tetragonal BaRh<sub>2</sub>Ge<sub>2</sub> (I4/mmm) (r2SCAN-relaxed structure) was studied in DFT-PBEsol, where its areal ballistic conductance for transport normal to the (001) plane equals 0.278 ×10¹⁵ S/m², its areal ballistic conductance for transport normal to the (100) plane equals 0.210 ×10¹⁵ S/m², its areal ballistic conductance for transport normal to the (110) plane equals 0.215 ×10¹⁵ S/m², its areal ballistic conductance for transport normal to the (101) plane equals 0.235 ×10¹⁵ S/m² and its areal ballistic conductance for transport normal to the (111) plane equals 0.225 ×10¹⁵ S/m².
Within DFT-HSE06, hexagonal CaZn<sub>5</sub> (P6/mmm) (r2SCAN-relaxed structure) is found to have an areal ballistic conductance for transport normal to the (0001) plane of 0.563 ×10¹⁵ S/m², an areal ballistic conductance for transport normal to the (10-10) plane of 0.566 ×10¹⁵ S/m², an areal ballistic conductance for transport normal to the (11-20) plane of 0.595 ×10¹⁵ S/m² and an areal ballistic conductance for transport normal to the (10-11) plane of 0.656 ×10¹⁵ S/m².
tetragonal LiNi<sub>2</sub>P<sub>2</sub> (I4/mmm) (r2SCAN-relaxed structure) was studied in DFT-HSE06, where its areal ballistic conductance for transport normal to the (001) plane equals 0.606 ×10¹⁵ S/m², its areal ballistic conductance for transport normal to the (100) plane equals 0.694 ×10¹⁵ S/m², its areal ballistic conductance for transport normal to the (110) plane equals 0.676 ×10¹⁵ S/m², its areal ballistic conductance for transport normal to the (101) plane equals 0.680 ×10¹⁵ S/m² and its areal ballistic conductance for transport normal to the (111) plane equals 0.670 ×10¹⁵ S/m².
orthorhombic MgAlSi (Pnma) was studied in r2SCAN+SOC (remark: not checked against measurements), where its areal ballistic conductance for transport normal to the (111) plane equals 0.565 ×10¹⁵ S/m² and its ⟨G/A⟩ in the ballistic limit, averaged over all plane normals equals 0.506 ×10¹⁵ S/m².
Within DFT-PBEsol, orthorhombic NbPd<sub>2</sub> (Immm) (remark: not checked against measurements) is found to have an areal ballistic conductance for transport normal to the (111) plane of 1.05 ×10¹⁵ S/m² and a ⟨G/A⟩ in the ballistic limit, averaged over all plane normals of 0.915 ×10¹⁵ S/m².
Within r2SCAN+SOC, tetragonal RuSn<sub>2</sub> (I4/mcm) (r2SCAN-relaxed structure) is found to have an areal ballistic conductance for transport normal to the (001) plane of 0.587 ×10¹⁵ S/m², an areal ballistic conductance for transport normal to the (100) plane of 0.724 ×10¹⁵ S/m², an areal ballistic conductance for transport normal to the (110) plane of 0.677 ×10¹⁵ S/m², an areal ballistic conductance for transport normal to the (101) plane of 0.657 ×10¹⁵ S/m² and an areal ballistic conductance for transport normal to the (111) plane of 0.655 ×10¹⁵ S/m².
Ba3Ir4Ge16 (I4/mmm) (r2SCAN structure) was studied in DFT-HSE06, where its areal ballistic conductance for transport normal to the (001) plane equals 0.264 ×10¹⁵ S/m², its areal ballistic conductance for transport normal to the (100) plane equals 0.331 ×10¹⁵ S/m², its areal ballistic conductance for transport normal to the (110) plane equals 0.331 ×10¹⁵ S/m², its areal ballistic conductance for transport normal to the (101) plane equals 0.329 ×10¹⁵ S/m² and its areal ballistic conductance for transport normal to the (111) plane equals 0.329 ×10¹⁵ S/m².
Within LAK, orthorhombic molybdenum nickel boride (structure optimized with r2SCAN, axes chosen so that c > b > a) is found to have an areal ballistic conductance for transport normal to the (111) plane of 0.445 ×10¹⁵ S/m².
YPdSn (Pnma) (r2SCAN structure, axes b < a < c) was studied in DFT-r2SCAN, where its areal ballistic conductance for transport normal to the (001) plane equals 0.321 ×10¹⁵ S/m², its areal ballistic conductance for transport normal to the (100) plane equals 0.383 ×10¹⁵ S/m², its areal ballistic conductance for transport normal to the (010) plane equals 0.475 ×10¹⁵ S/m², its areal ballistic conductance for transport normal to the (110) plane equals 0.446 ×10¹⁵ S/m², its areal ballistic conductance for transport normal to the (101) plane equals 0.365 ×10¹⁵ S/m² and its areal ballistic conductance for transport normal to the (011) plane equals 0.446 ×10¹⁵ S/m².
Within DFT-HSE06, orthorhombic Ti<sub>3</sub>Pt<sub>5</sub> (Ibam) (after r2SCAN structural relaxation, unit cell with a < c < b) is found to have an areal ballistic conductance for transport normal to the (111) plane of 0.379 ×10¹⁵ S/m².
Within DFT-r2SCAN, PdAl (P213) (remark: not checked against measurements) is found to have an areal ballistic conductance for transport normal to the (001) plane of 0.410 ×10¹⁵ S/m², an areal ballistic conductance for transport normal to the (110) plane of 0.399 ×10¹⁵ S/m², an areal ballistic conductance for transport normal to the (111) plane of 0.413 ×10¹⁵ S/m² and a ⟨G/A⟩ in the ballistic limit, averaged over all plane normals of 0.408 ×10¹⁵ S/m².
Within DFT-r2SCAN, tetragonal La<sub>2</sub>InGe<sub>2</sub> (P4/mbm) (r2SCAN-relaxed structure) is found to have an areal ballistic conductance for transport normal to the (001) plane of 0.416 ×10¹⁵ S/m², an areal ballistic conductance for transport normal to the (100) plane of 0.251 ×10¹⁵ S/m², an areal ballistic conductance for transport normal to the (110) plane of 0.242 ×10¹⁵ S/m², an areal ballistic conductance for transport normal to the (101) plane of 0.393 ×10¹⁵ S/m² and an areal ballistic conductance for transport normal to the (111) plane of 0.373 ×10¹⁵ S/m².
Within LAK, orthorhombic Hf<sub>2</sub>Al<sub>3</sub> (Fdd2) (relaxed using the r2SCAN functional, c the shortest axis and b the longest) is found to have an areal ballistic conductance for transport normal to the (111) plane of 0.451 ×10¹⁵ S/m².
cubic Lu<sub>4</sub>PdGa<sub>12</sub> (Im-3m) (r2SCAN-relaxed structure) was studied in r2SCAN+SOC, where its areal ballistic conductance for transport normal to the (001) plane equals 0.243 ×10¹⁵ S/m², its areal ballistic conductance for transport normal to the (110) plane equals 0.243 ×10¹⁵ S/m² and its areal ballistic conductance for transport normal to the (111) plane equals 0.249 ×10¹⁵ S/m².
C14 CaMg<sub>2</sub> (r2SCAN-relaxed structure) was studied in DFT-r2SCAN, where its areal ballistic conductance for transport normal to the (0001) plane equals 0.426 ×10¹⁵ S/m², its areal ballistic conductance for transport normal to the (10-10) plane equals 0.416 ×10¹⁵ S/m², its areal ballistic conductance for transport normal to the (11-20) plane equals 0.436 ×10¹⁵ S/m² and its areal ballistic conductance for transport normal to the (10-11) plane equals 0.438 ×10¹⁵ S/m².
Within DFT-HSE06, Li7Sn2 (Cmmm) (r2SCAN structure, axes c < a < b) is found to have an areal ballistic conductance for transport normal to the (111) plane of 0.185 ×10¹⁵ S/m².
hexagonal BaCdGe (P6<sub>3</sub>/mmc) (r2SCAN-relaxed structure) was studied in LAK (remark: its Fermi surface is small, so slight doping could change this greatly), where its areal ballistic conductance for transport normal to the (0001) plane equals 0.0177 ×10¹⁵ S/m², its areal ballistic conductance for transport normal to the (10-10) plane equals 0.0322 ×10¹⁵ S/m², its areal ballistic conductance for transport normal to the (11-20) plane equals 0.0323 ×10¹⁵ S/m² and its areal ballistic conductance for transport normal to the (10-11) plane equals 0.0306 ×10¹⁵ S/m².
Al5Mo (R-3c) (r2SCAN structure) was studied in DFT-r2SCAN, where its areal ballistic conductance for transport normal to the (0001) plane equals 0.378 ×10¹⁵ S/m², its areal ballistic conductance for transport normal to the (10-10) plane equals 0.347 ×10¹⁵ S/m², its areal ballistic conductance for transport normal to the (11-20) plane equals 0.342 ×10¹⁵ S/m² and its areal ballistic conductance for transport normal to the (10-11) plane equals 0.348 ×10¹⁵ S/m².
LaOs4B4 (P42/n) (r2SCAN structure) was studied in DFT-PBEsol, where its areal ballistic conductance for transport normal to the (001) plane equals 0.429 ×10¹⁵ S/m², its areal ballistic conductance for transport normal to the (100) plane equals 0.336 ×10¹⁵ S/m², its areal ballistic conductance for transport normal to the (110) plane equals 0.338 ×10¹⁵ S/m², its areal ballistic conductance for transport normal to the (101) plane equals 0.408 ×10¹⁵ S/m² and its areal ballistic conductance for transport normal to the (111) plane equals 0.394 ×10¹⁵ S/m².
Hf2CuGe4 (Cmcm) (r2SCAN structure, axes c < a < b) was studied in DFT-PBEsol, where its areal ballistic conductance for transport normal to the (001) plane equals 0.375 ×10¹⁵ S/m², its areal ballistic conductance for transport normal to the (100) plane equals 0.403 ×10¹⁵ S/m², its areal ballistic conductance for transport normal to the (010) plane equals 0.190 ×10¹⁵ S/m², its areal ballistic conductance for transport normal to the (110) plane equals 0.401 ×10¹⁵ S/m², its areal ballistic conductance for transport normal to the (101) plane equals 0.357 ×10¹⁵ S/m² and its areal ballistic conductance for transport normal to the (011) plane equals 0.374 ×10¹⁵ S/m².
Within RPBE, δ-Pd<sub>2</sub>Al<sub>3</sub> (remark: not checked against measurements) is found to have an areal ballistic conductance for transport normal to the (0001) plane of 0.450 ×10¹⁵ S/m², an areal ballistic conductance for transport normal to the (10-10) plane of 0.559 ×10¹⁵ S/m², an areal ballistic conductance for transport normal to the (11-20) plane of 0.547 ×10¹⁵ S/m², an areal ballistic conductance for transport normal to the (10-11) plane of 0.534 ×10¹⁵ S/m² and a ⟨G/A⟩ in the ballistic limit, averaged over all plane normals of 0.524 ×10¹⁵ S/m².
TaRhP (Pnma) (r2SCAN structure, axes b < a < c) was studied in r2SCAN+SOC, where its areal ballistic conductance for transport normal to the (001) plane equals 0.460 ×10¹⁵ S/m², its areal ballistic conductance for transport normal to the (100) plane equals 0.437 ×10¹⁵ S/m², its areal ballistic conductance for transport normal to the (010) plane equals 0.444 ×10¹⁵ S/m², its areal ballistic conductance for transport normal to the (110) plane equals 0.437 ×10¹⁵ S/m², its areal ballistic conductance for transport normal to the (101) plane equals 0.443 ×10¹⁵ S/m² and its areal ballistic conductance for transport normal to the (011) plane equals 0.454 ×10¹⁵ S/m².
Within DFT-PBEsol, half-Heusler MgCuSn (remark: not checked against measurements) is found to have an areal ballistic conductance for transport normal to the (001) plane of 0.711 ×10¹⁵ S/m², an areal ballistic conductance for transport normal to the (110) plane of 0.692 ×10¹⁵ S/m², an areal ballistic conductance for transport normal to the (111) plane of 0.718 ×10¹⁵ S/m² and a ⟨G/A⟩ in the ballistic limit, averaged over all plane normals of 0.707 ×10¹⁵ S/m².
Within DFT-r2SCAN, tetragonal Na<sub>3</sub>Hg<sub>2</sub> (P4<sub>2</sub>/mnm) (r2SCAN-relaxed structure) is found to have an areal ballistic conductance for transport normal to the (001) plane of 0.357 ×10¹⁵ S/m², an areal ballistic conductance for transport normal to the (100) plane of 0.222 ×10¹⁵ S/m², an areal ballistic conductance for transport normal to the (110) plane of 0.226 ×10¹⁵ S/m², an areal ballistic conductance for transport normal to the (101) plane of 0.325 ×10¹⁵ S/m² and an areal ballistic conductance for transport normal to the (111) plane of 0.304 ×10¹⁵ S/m².